DFT results

Calculations on ZrTa2Al4 in I4/mmm with r2SCAN meta-GGA yield a unit-cell parameter a of 6.720 angstrom and a c-axis lattice parameter of 5.398 angstrom.